GGA-PBEsol predicts that MgLiCuSnSe4 (No. 82) has a transverse acoustic velocity vT in polycrystalline form of 1.897 km/s and a Debye temperature from elastic wave velocities of 219.0 K.
MS1 predicts that MgZnO2 (No. 65) has an average volume per atom of 12.5 Å^3/atom.